First-principles data

CaPd5AlGa (Cmcm); PET-OMAD-S (machine-learned potential); ΔEf: -0.74 eV/atom
Sn4PbCa (Immm); DFT-PBEsol; DOS within ~0.2 eV of EF: 0.503 states/eV per atom